Simulation summary

## amorphous SiO2 with 4.1×10¹⁴ OH/cm², reaction [C5H9O2]* + Mo(CO)6 → [C5H9O2]Mo(CO)5* + CO at a full inhibitor layer of pivalic acid (bound by tBuCOOH + OH* → C5H9O2* + H2O; 2.8 per nm²), 1.45 nm² surface unit cell, gas-phase pressure of 10 Pa
transition-state theory on ωB97M-V//r²SCAN+rVV10 results
remark: not checked against measurements; one patch of a glass that a learned potential made; the slab has a lower form; with estimated vibrations
log10 of the net turnover frequency in s⁻¹ at 150 °C, neglecting competing reactions: -10.3
log10 of the net turnover frequency in s⁻¹ at 250 °C, neglecting competing reactions: -8.3
log10 of the net turnover frequency in s⁻¹ at 350 °C, neglecting competing reactions: -6.9

## a-Si3N4 surface bearing 4.3 NH2 groups and 4.3 NH groups per nm², reaction N-[C4H8O]* + HfCp(NMe2)3 → N-Hf(C5H5)(NMe2)2* + [C4H8O]NMe2* (HfCp(NMe2)3 = (cyclopentadienyl)tris(dimethylamido)hafnium) at a full inhibitor layer of butanal (bound by butanal → C4H8O*; 0.9 per nm²), 1.16 nm² surface unit cell, gas-phase pressure of 10 Pa
transition-state theory on optB88-vdW//r²SCAN+rVV10 results
remark: not checked against measurements; a structure isn't fully relaxed; from a constrained structure, not a true saddle; its edge-sharing tetrahedra may be unusually reactive; one patch of a glass that a learned potential made; the final products' energy is unknown; the slab has a lower form; with estimated vibrations
log10 of the net turnover frequency in s⁻¹ at 150 °C, neglecting competing reactions: -54.2
log10 of the net turnover frequency in s⁻¹ at 250 °C, neglecting competing reactions: -44.3
log10 of the net turnover frequency in s⁻¹ at 350 °C, neglecting competing reactions: -37.8

## clean W(110), reaction MoCp2H2 → MoH(C5H5)2* + H* (MoCp2H2 = bis(cyclopentadienyl)dihydridomolybdenum) at a full inhibitor layer of butanethiol (bound by BuSH → C4H9* + S* + ½ H2; 2.7 per nm²), less one molecule per cell,, 1.48 nm² surface unit cell, gas-phase pressure of 10 Pa
transition-state theory on rev-vdW-DF2//r²SCAN+rVV10 results
remark: not checked against measurements; assumes that the H is carried off; its electronic state is in doubt; the inhibitors move aside, over an unknown barrier; with estimated vibrations
log10 of the net turnover frequency in s⁻¹ at 150 °C, neglecting competing reactions: 4.2
log10 of the net turnover frequency in s⁻¹ at 250 °C, neglecting competing reactions: 4.2
log10 of the net turnover frequency in s⁻¹ at 350 °C, neglecting competing reactions: 4.1

## bare Ru(0001), reaction HfCp(NMe2)3 → Hf(C5H5)(NMe2)2* + NMe2* (HfCp(NMe2)3 = (cyclopentadienyl)tris(dimethylamido)hafnium) at a full inhibitor layer of methanesulfonic acid (bound by MeSO3H → CH3SO3* + ½ H2; 5.7 per nm²), 1.57 nm² cell, gas at 10 Pa
transition-state theory on rev-vdW-DF2//r²SCAN+rVV10 results
remark: not checked against measurements; a structure isn't fully relaxed; an inhibitor lifts off the surface, over an unknown barrier; from a constrained structure, not a true saddle; includes a rearrangement of the surface; its electronic state is in doubt; the final products' energy is unknown; the inhibitors move aside, over an unknown barrier; with estimated vibrations
log10 of the net turnover frequency in s⁻¹ at 150 °C, neglecting competing reactions: -50.5
log10 of the net turnover frequency in s⁻¹ at 250 °C, neglecting competing reactions: -42.2
log10 of the net turnover frequency in s⁻¹ at 350 °C, neglecting competing reactions: -36.5

## amorphous Al2O3 with 7.2×10¹⁴ OH/cm², reaction OctPO3H2 → C8H18O3P* + H* (by O-H scission; OctPO3H2 = octylphosphonic acid), 2.22 nm² surface unit cell, gas-phase pressure of 10 Pa
transition-state theory on optB88-vdW//r²SCAN+rVV10 results
remark: r2SCAN+rVV10 missed its lab check on sticking probabilities; includes a surface proton's move; one patch of a glass that a learned potential made; other bonds change too; the product can fall back, so it assumes a further step that takes 1 s; the slab has a lower form
log10 of the net turnover frequency in s⁻¹ at 150 °C, neglecting competing reactions: -1.4
log10 of the net turnover frequency in s⁻¹ at 250 °C, neglecting competing reactions: -1.0
log10 of the net turnover frequency in s⁻¹ at 350 °C, neglecting competing reactions: -0.7
log10 of the net turnover frequency in s⁻¹ at 450 °C, neglecting competing reactions: -0.5

## amorphous HfO2 with 6.7×10¹⁴ OH/cm², reaction O-H* + Ru(cymene)(chd) → O-Ru(chd)(cymene·H)* (Ru(cymene)(chd) = (1,3-cyclohexadiene)(p-cymene)ruthenium), 1.19 nm² surface unit cell, gas-phase pressure of 10 Pa
transition-state theory on ωB97M-V//r²SCAN+rVV10 results
remark: r2SCAN+rVV10 missed its lab check on sticking probabilities; a lower path may exist; one patch of a glass that a learned potential made; the product can fall back, so it assumes a further step that takes 1 s; with estimated vibrations
log10 of the net turnover frequency in s⁻¹ at 150 °C, neglecting competing reactions: -19.2
log10 of the net turnover frequency in s⁻¹ at 250 °C, neglecting competing reactions: -16.1
log10 of the net turnover frequency in s⁻¹ at 350 °C, neglecting competing reactions: -15.8
log10 of the net turnover frequency in s⁻¹ at 450 °C, neglecting competing reactions: -15.9